Computed values

An O atom (of a hydroxyl; neighbours In at 2.22 Å (which has 6 O), In at 2.24 Å (7 O), In at 2.35 Å (6 O); H at 0.984 Å; 0.98 Å from the defect) at interstitial H (charge +1; as a hydroxyl; nearest metals Ga at 2.4 Å, In at 2.6 Å, In at 2.7 Å, In at 2.9 Å and Ga at 3.1 Å) in amorphous In-Ga-O with In:Ga = 1:2 (1 eV broadening, energy scale calibrated to ZnO's measured peak) was studied in LAK with a full core hole on r²SCAN geometries (remark: such values missed their lab check; a learned potential made the glass), where its O K-edge absorption onset at a cross section of 0.25 Mb equals 533.37 eV, its E_centroid (O K-edge XAS, 528–548 eV) equals 539.47 eV, its energy of the 1st of 3 peaks in the oxygen K-edge X-ray absorption spectrum equals 536.3 eV, its energy of the 2nd of 3 maxima in the oxygen K-edge X-ray absorption spectrum equals 539.2 eV and its E_peak (O K-edge absorption, peak 3 of 3) equals 545.3 eV.
Within DFT-r2SCAN, an O vacancy with added 2 F near the interface of SiO2 on the polar faces of 4H-SiC (3.1 Å into the amorphous SiO2 from interface 1, the Si face, (0001), of 4H-SiC against SiO2) (remark: one site in one model; its depth differs with its charge; not checked against measurements) is found to have an energy change on passivation with the atomic chemical potential set by F2 molecules and the Fermi level at the center of the 4H-SiC bandgap (negative if energy is released) of -9.91 eV and a passivation reaction energy (negative if exothermic) from 2 HF, releasing H2 (Fermi level at mid-gap of 4H-SiC) of -4.28 eV.
An O atom (bonded to 2 In and 2 Zn; 3.12 Å from the defect) at an O vacancy (charge +2; the missing O was bonded to 3 In; nearest metals In at 2.3 Å, In at 2.7 Å, In at 2.8 Å, Zn at 2.9 Å and Zn at 3.0 Å) in amorphous In-Zn-O with In:Zn = 2:1 was studied in DFT-r2SCAN (remark: such values missed their lab check; a learned potential made the glass; includes a lasting rearrangement of the glass), where its ¹⁷O NMR quadrupolar coupling parameter C_Q equals -1.55 MHz and its electric-field-gradient (EFG) asymmetry η equals 0.69.
A gain peak (mostly the O-H stretch of OH bonded to Hf and Si) in the infrared difference spectrum (after less before, reacting groups only, field normal to the surface, 20 cm-1 line width) of the step Hf-O-H* + Hf(NMe2)4 → Hf-O-Hf(NMe2)3* + HNMe2 (earlier: HfCl4 binds at O-H and loses Cl as HCl, then H2O replaces the grafted group's Cl with OH, releasing HCl (three times)) on α-cristobalite SiO2(101) with 4.9 single silanols per nm² (1.6 nm² cell) was studied in r²SCAN+rVV10 (remark: such values missed their lab check in r2SCAN+rVV10; the product may have lower forms), where its harmonic frequency equals 3603 cm-1.
the dissociation of adsorbed HCO into adsorbed CH and O on O-precovered Mo(110) (10.7 O atoms per nm²) (1.12 nm² cell) was studied in harmonic transition-state theory on optB88-vdW//rev-vdW-DF2 (remark: the same calculation in rev-vdW-DF2 missed its lab check on clean surfaces' barriers; the layer has a lower arrangement that the search missed), where its base-10 logarithm of the forward reaction rate constant in s⁻¹ at 200 °C equals 6.9, its base-10 logarithm of the forward reaction rate constant in s⁻¹ at 300 °C equals 7.9, its base-10 logarithm of the forward reaction rate constant in s⁻¹ at 400 °C equals 8.7 and its log10 of the backward rate constant in site⁻¹ s⁻¹ at 300 °C and unit coverages equals -3.8.
Within ωB97X-D3(BJ), gaseous Sc(GeH2Cl)Cl2 is found to have a permanent electric dipole moment (μ) of 2.52 D.
A cobalt dopant on a lanthanum site (Co_La) in hexagonal La2O3 (net spin 5 μB at charge +1 and 4 μB at charge 0) was studied in r²SCAN + one-dimensional multiphonon theory with HSE06 coupling (remark: the host also self-traps holes; such values missed their lab check badly, and real capture can be far faster), where its hole trapping cross-section at 300 K, direct multiphonon mechanism, trap charge 0 before capture equals 5.7e-15 cm².
Gold on a lattice site paired with boron on a lattice site (Au_Si–B_Si) in Si (in its lowest form at each charge) was studied in DD-r²SCAN (remark: the spin is unsure; the pair may not be bound), where its min eig(Pij), elastic dipole tensor, q = -1, EF − E_VBM = 0 (positive for expansion) equals -9.1 eV, its intermediate principal value of the elastic dipole tensor (positive = expansive) for charge state -1, Fermi level at the VBM equals -9.1 eV and its highest principal component of the elastic dipole tensor, P_max (charge state -1, Fermi level at the valence band maximum, positive for expansion of the host) equals -6.7 eV.
Within DFT-r2SCAN, a Ga atom (bonded to 4 O; 3.62 Å from the defect) at an O vacancy (charge +2; the missing O was bonded to 2 In and 2 Zn; nearest metals In at 2.3 Å, In at 2.5 Å, Zn at 2.5 Å, Zn at 2.7 Å and Zn at 2.8 Å) in amorphous In-Ga-Zn-O (In:Ga:Zn = 5:1:3) (remark: such values missed their lab check; a learned potential made the glass; includes a lasting rearrangement of the glass; the sign means little, as η is near 1) is found to have a ⁷¹Ga quadrupole coupling constant (C_Q) of 20.3 MHz and an electric-field-gradient (EFG) asymmetry η of 0.93.
the reaction Ir(C2H4)2(Cp)* → Ir(C2H4)(Cp)* + C2H4* on Ir(211) precovered with 4.4 CO per nm² (1.82 nm² cell) was studied in optB88-vdW//rev-vdW-DF2 (remark: the same calculation in rev-vdW-DF2 missed its lab check on clean surfaces' barriers; the barrier may be far too high, as the path may not begin at the reactant's lowest pose; the clean surface was searched harder than the layer; the clean surface's cell may differ in width; the clean surface's value is doubtful), where its transition-state destabilization relative to the clean surface, both energies referenced to the gas (positive = less stable) equals 1.77 eV.
Interstitial O (charge -2; 3.1 Å into the amorphous SiO2 from the SiO2/HfO2 interface nearest the channel's upper face; nearest its centre are O at 0.0 Å, Si at 1.6 Å and Si at 1.6 Å) in a stack of Si(001)/SiO2/HfO2 stack was studied in PBEsol on HSE06 geometries (remark: atoms' shifts narrowly missed their lab check; one small model of the interface; includes a wider rearrangement of the stack; atoms move off their sites), where its initial-state O 1s BE shift due to the defect for the atom with the higher of 2 distinct values 4.2 Å from its center equals 0.24 eV and its initial-state Si 2p BE with the defect minus that without it, for one atom 4.2 Å from the defect center equals -0.05 eV.
Within one-shot HSE06 on r²SCAN+rVV10 orbitals and geometries, a free-standing (101) film of 6 cation layers cut from tetragonal (P42/nmc) ZrO2 (indexed on a 3.6 × 3.6 × 5.2 Å cell, with 2 H2O taken up on each face, doped with 1 Sr for Zr and 1 O vacancy per 45 Å² cell, dopants in the outermost cation layer) (remark: not checked against measurements) is found to have a solution energy with chemical potentials set by B1 SrO and m-ZrO2 of -1.443 eV per Sr.
Within r²SCAN molecular dynamics, the recoil ejection of H from the surface of (111) face of germanium with one hydrogen atom bonded to each outermost atom (kick along the outward normal to the H atom, which has 1 H-Ge bond to the surface and is outermost, 1.25 nm² cell at 0 K, one trajectory after a recoil of 3.255 eV) is found to have an atomic-sphere-projected spin magnetic moment of the hydrogen at 2.29 fs into the trajectory of 0.00 μ_B, an atomic-sphere-projected spin magnetic moment of the hydrogen at 5.38 fs into the trajectory of 0.00 μ_B, an atomic-sphere-projected spin magnetic moment of the hydrogen at 10.11 fs into the trajectory of 0.33 μ_B and an atomic-sphere-projected spin magnetic moment of the hydrogen at 15.75 fs into the trajectory of 0.36 μ_B.
Al(CH3CH(CH2)CH3)2(iPr-amd) adsorbed on Al/Cu-terminated η2-CuAl(001) (axes b < c < a) (iPr-amd: N,N'-diisopropylacetamidinate) was studied in optB88-vdW//rev-vdW-DF2 (remark: the same calculation in rev-vdW-DF2 missed its lab check; some starts fell apart, so it may be short-lived), where its adsorbate binding energy (negative = attractive) equals -1.66 eV and its energy of formation from Al(s), CH4(g), NH3(g) and H2(g) equals 8.46 eV.
An N atom (bonded to 2 C and Si, and to Hf of the surface) of intact adsorbed SiMe2(NMe2)2 on clean monoclinic HfO2(001) slab (coverage 0.95 per nm²) was studied in r²SCAN on r²SCAN+rVV10 geometries (remark: the surface is metastable, as it has a lower form; a bond of the surface opens), where its ground-state QTAIM charge of N equals -1.49 e, its final-state partial charge on N from Bader analysis, including the charge of the core hole equals -1.32 e and its gain in QTAIM electron population of the adsorbate due to the core hole (exaggerates the charge transfer) equals 0.16.
Within rev-vdW-DF2, H2O/Si-covered δ-Ni2Si(100) (b < a < c, Ni-terminated, 15.3 Si/nm²) (1.05 nm² cell) (remark: this method missed its lab check on clean surfaces) is found to have an adsorbate binding energy (negative = attractive) of -0.48 eV and an adsorption energy penalty vs. the clean surface (positive = weaker binding) of 0.18 eV.
Within DFT-r2SCAN, interstitial Ir in Ti2N (space group P42/mnm) is found to have an Ir site moment, m(Ir) of 0 μ_B, a V_rel of 16.1 Å3, a shortest iridium-titanium distance of 2.17 Å and a shortest iridium-nitrogen distance of 2.81 Å.
Within rev-vdW-DF2, the dissociation of adsorbed Si2H6 into adsorbed SiH3SiH2 and adsorbed H on the Si-terminated (011) surface of PtSi (b < a < c setting) precovered with 6.3 Cl per nm² (1.58 nm² cell) (remark: this method missed its lab check on clean surfaces' barriers; the surface itself rearranges) is found to have a reverse barrier height, Eb,rev, from products at infinite separation on the surface of 0.34 eV.
A gallium dopant on a magnesium site paired with a scandium dopant on a magnesium site (Ga_Mg–Sc_Mg) in magnesium oxide MgO (charge +1, spin 1/2, about C2v symmetry, nucleus: Mg with 6 O at 2.02 to 2.15 Å, 4.38 Å from the atom with the most spin, mean of 2 alike) was studied in DD-PBE0 on HSE06 geometries (remark: this charge is never the stable one), where its ²⁵Mg nuclear quadrupole coupling constant equals -5.70 MHz and its local spin population from Voronoi analysis equals 0.009 electrons.
Within rev-vdW-DF2, an ordered monolayer of the carboxylic acid C9H18O2 (R-COOH → RCOO* + ½ H2, R = octyl) on clean Cu(110) (3.72 molecules per nm², 1 per cell) (remark: this kind of calculation missed its lab check) is found to have a molecular layer thickness, taken as the vertical distance from the uncoated surface's top atom to the layer's top atom, H not counted of 9.4 Å.
thermal ALD of HfSi on Si-terminated HfSi(210) (axes b < c < a) from HfCp2Cl2, then SiH3Cl (doses: 10 Pa for 2 s then 100 Pa for 10 s, with 5 s purges) was studied in a mean-field microkinetic model on rev-vdW-DF2 (worse than guessing on published processes) (remark: this model missed its lab check; the model has no sink for the precursor's carbon, so any that stays limits growth; no growth of HfSi, with solid SiC favoured; that may be false, as this functional puts deposition too far uphill), where its net growth per cycle (GPC) of Hf at 400 °C equals 0.00 atoms/nm² and its net growth per cycle (GPC) of Si at 400 °C equals 0.00 atoms/nm².
A vanadium dopant on a silicon site paired with a silicon vacancy in 4H-SiC (space group P6_3mc, hexagonal) (on the hexagonal site of Si and the quasi-cubic site of Si, net spin 2 μB at charge -1 and 1 μB at charge -2) was studied in DD-r²SCAN (remark: the spin is unsure), where its ΔQ (-1/-2) equals 1.21 amu^½ Å and its maximum atomic displacement between charge states -1 and -2 equals 0.10 Å.
the reaction SiCH3* → CH3* + Si* on Ni/Si-terminated NiSi(010) (axes b < a < c) was studied in RPBE//rev-vdW-DF2, where its intrinsic activation energy of the surface step, from the adsorbed reactant equals 1.11 eV.
The removal of one surface atom as AlF3(g) on hydroxylated α-Al2O3(1-102), with 4.1 terminal OH and 4.1 bridging OH per nm², after replacing 5.8 OH per nm² by F (1.22 nm² cell) was studied in HSE06//r²SCAN+rVV10 (remark: not checked against measurements; a rebuilt layer, which a real surface needn't reach; an upper bound; the starting surface has a lower form), where its lowest-energy removal cost among the sites examined, any ligands taken off the surface equals 4.83 eV.
Within harmonic transition-state theory on r²SCAN+rVV10//rev-vdW-DF2, the elementary step Al(CH3)Cl* → AlCl* + CH3* on the Al-terminated D0₂₃-ZrAl3(110) slab (remark: the same calculation in rev-vdW-DF2 missed its lab check on barriers) is found to have a base-10 logarithm of the forward reaction rate constant in s⁻¹ at 200 °C of 8.1, a base-10 logarithm of the forward reaction rate constant in s⁻¹ at 300 °C of 8.8, a base-10 logarithm of the forward reaction rate constant in s⁻¹ at 400 °C of 9.3 and a log10 of the backward rate constant in site⁻¹ s⁻¹ at 300 °C and unit coverages of 11.9.
Within rev-vdW-DF2, Mo(PF3)* dissociation to Mo* + PF3* over Si-terminated Mo5Si3(110) is found to have a length of the breaking Mo-F bond in the transition state of 3.79 Å, a magnitude of the imaginary frequency at the transition state in the rigid-slab approximation of 45 cm-1, a q_Bader(ads) at the TS of -0.11 e and a zero-point energy contribution to the forward activation barrier of 0.00 eV.
Within DFT-r2SCAN, cubic BN (F-43m) with C on 1.56% of the N sites (1.3×10²¹ cm⁻³) (periodic array of neutral dopants, at the undoped r2SCAN lattice, site symmetry 3m, no spin-orbit coupling) (remark: not checked against measurements; another form is close in energy, and other methods may prefer it) is found to have a C contribution to the conduction band minimum of 0.5 % and a conduction band edge spin splitting (minority minus majority) of 0.009 eV.
Ru-site Zr at the [1-10] symmetric tilt Σ3 (111) grain boundary in CsCl-type RuAl (substituting for Ru 2.6 Å from the boundary plane, one solute atom per 0.62 nm²) was studied in DFT-r2SCAN (remark: not checked against measurements), where its segregation energy relative to a substitutional site in bulk RuAl (negative = favorable segregation) equals -0.26 eV.
Within RPBE ΔSCF on r²SCAN+rVV10 geometries, a C atom (bonded to 3 H and C) of intact adsorbed butanal on clean Co(0001) (coverage 1.19 per nm²) (remark: its lab check passed, but had no case like this; the hole is probably overscreened in this small cell; a charge-transfer final state, so the main line may lie higher) is found to have a C 1s core-level binding energy relative to EF (calibrated against one experimental peak) of 285.46 eV.
The titanium interstitial (Ti_i) in cadmium telluride CdTe (with the pure elements as reservoirs) was studied in r²SCAN+rVV10 with HSE06 band edges (remark: a lower state may be missing; not checked against measurements), where its formation energy (EF = Eg/2) equals 0.80 eV and its preferred defect charge q with the electron chemical potential at mid-gap equals 2 e.
A nitrogen dopant on an oxygen site paired with an yttrium dopant on a zirconium site (N_O–Y_Zr) in hafnium zirconium oxide HfZrO4 (space group Pc, monoclinic) (polar orthorhombic phase, Hf and Zr in alternate (001) planes, charge +1, spin 1/2, on the O site with 2 Hf and 1 Zr at a mean 2.11 Å, about C1 symmetry, nucleus: Hf with 6 O at 2.01 to 2.20 Å and 1 N at 2.16 Å, 2.16 Å from the atom with the most spin) was studied in DFT-HSE06, where its local spin population from Voronoi analysis equals -0.011 electrons, its p-orbital spin population in the atom's PAW sphere equals -0.001 electrons and its d-projected spin magnetization within the atom's PAW sphere equals -0.012 electrons.
Sc-doped antipolar orthorhombic Pbca HfO2 with 6.25% Sc on the cation sites and 1.56% charge-compensating O vacancies on the O sites (clamped to the polar phase's (111) plane at +2% biaxial strain, in its own lowest orientation, one quasi-random Hf30Sc2O63 cell) was studied in r²SCAN+rVV10 (remark: not checked against measurements), where its shortest pseudocubic lattice parameter equals 5.049 Å, its length of the middle pseudocubic axis equals 5.090 Å and its pseudocubic long-axis length equals 5.269 Å.